Al7 B1 N8 [Cm, monoclinic], substitutional Co impurity at the Al site (CoAl), an ordered alloy, on the 4b site with 4 N neighbours at a mean 1.90 Å by r²SCAN => number of unpaired spins in charge state +3 3, number of unpaired spins in charge state +2 0.0, number of unpaired spins in charge state 0 4, number of unpaired spins in charge state -1 3, number of unpaired spins in charge state -2 2, m_loc(Co), q = +3, PAW-sphere projection 2.35 Bohr magnetons